Computed values

MnS in Cmc2_1, neutral native Mn interstitial (Mn_i), sulfur-rich, 32 atoms/cell / PBE / defect formation energy: 2.97 eV
ZnTe in P63mc, neutral Zn vacancy (site 1 of 3), 36-atom cell, Te-rich / PET-OMAD-S (machine-learned potential) / defect formation energy: 1.30 eV
TlAlPAs in P3m1, neutral native Tl interstitial (Tl_i), 36-atom host supercell, chemical potentials taken from the elemental phases / PBEsol (remark: doubtful) / defect formation energy: 2.06 eV
rutile IrO2, neutral Ir vacancy (V_Ir), oxygen-rich, 24 atoms/cell / r2SCAN / defect formation energy: 1.14 eV
ZrNb3B8 in P6/mmm, neutral B vacancy (V_B) (site 1 of 2), 24-atom host supercell, chemical potentials taken from the elemental phases / revPBE+SOC (remark: doubtful: it includes the strain energy of another functional's geometry) / defect formation energy: 0.88 eV
ScIrAs in P31m, neutral N in an interstitial position (N_i), 27-atom host supercell, chemical potentials taken from the elemental phases / r2SCAN (remark: doubtful: it includes the strain energy of another functional's geometry) / defect formation energy: 0.44 eV
Bi2Pd in I4/mmm, neutral Bi vacancy, under -1.2% of biaxial strain in the (001) plane, 27-atom cell, Bi-rich / PBE+D3(BJ) / defect formation energy: 0.88 eV
MgZnSiO4 in Imma, neutral O interstitial, 28-atom cell, from the pure elements / optB88-vdW (remark: doubtful: it includes the strain energy of another functional's geometry) / defect formation energy: 1.29 eV
Si5C in I-4m2, neutral Cu in an interstitial position (Cu_i), silicon-rich, 30 atoms/cell / RPBE (remark: doubtful: it includes the strain energy of another functional's geometry) / defect formation energy: 1.22 eV
TiWN2 in Pmm2, neutral Ti-on-W antisite, 32-atom cell, from the pure elements / MACE-MPA-0 (machine-learned potential) / defect formation energy: -2.28 eV
HfTa2NbC4 in C2/m, neutral Hf-on-Ta antisite defect (Hf_Ta), 32-atom host supercell, chemical potentials taken from the elemental phases / r2SCAN / defect formation energy: -0.77 eV
CoNi3GeSi3 in Pm, neutral Ge vacancy (V_Ge), 32-atom host supercell, chemical potentials taken from the elemental phases / PET-OMat-S (machine-learned potential) / defect formation energy: 1.71 eV